Simulation summary

[r²SCAN] Pd3BBi [Pm-3m]: mean Bader basin volume (Pd) = 17.0 Å³, mean Bader basin volume (B) = 7.3 Å³, mean Bader basin volume (Bi) = 21.6 Å³
[r²SCAN] MnRh3H4 [Pm-3m]: mean Bader basin volume (Mn) = 9.4 Å³, mean Bader basin volume (Rh) = 14.3 Å³, mean Bader basin volume (H) = 3.1 Å³
[r2SCAN+U] Sr3Mo2O7 (strontium molybdenum oxide) [Immm, no. 71]: mean Bader basin volume (Sr) = 16.6 Å³, mean Bader basin volume (Mo) = 10.0 Å³, mean Bader basin volume (O) = 13.5 Å³
[r2SCAN+U+rVV10] CoMn3O8 [R-3m]: mean Bader basin volume (Co) = 6.8 Å³, mean Bader basin volume (Mn) = 6.7 Å³, mean Bader basin volume (O) = 12.1 Å³